First-principles data

[RPBE on rescaled rev-vdW-DF2 geometries] layer of atomic F on the Si-terminated CoSi2(111) surface, 4.0 F atoms per nm² (remark: the same calculation in rev-vdW-DF2 missed its lab check on pure metals; the thin clean slab is slightly more stable with its upper planes slid): mean adsorption energy per F atom (F taken from gaseous HF minus ½ H2, negative if exothermic) = -1.04 eV
[rev-vdW-DF2] layer of atomic F on the Al/Sc-terminated Al3Sc(111) surface, 10.3 F atoms per nm² (remark: this method missed its lab check on pure metals; metastable, as a structure with a displaced host atom lies lower): mean adsorption energy per F atom (F taken from gaseous HF minus ½ H2, negative if exothermic) = -1.79 eV
[rev-vdW-DF2] layer of atomic F on the Al/Ir-terminated IrAl(110) surface, 9.8 F atoms per nm² (remark: this method missed its lab check on pure metals; the layer reconstructs the surface, and other reconstructions may be lower): mean adsorption energy per F atom (F taken from gaseous HF minus ½ H2, negative if exothermic) = -0.81 eV